{"compound": "PdCuSn6", "space_group": "R-3, #148", "method": "r2SCAN", "density [g/cc]": 7.680, "average nearest-neighbor distance ⟨dNN⟩ [Å]": 2.646, "lattice constant a [Å]": 6.410, "c [Å]": 16.08, "⟨d⟩ from the Cu site to its 6 NNs [Å]": 2.640}
{"compound": "Pt7Ge3Si", "space_group": "P-6m2, #187", "system": "same cell size and shape as Ni7Ge3Si", "method": "HSE06", "DOS within ~0.4 eV of EF [states/eV per atom]": 0.228}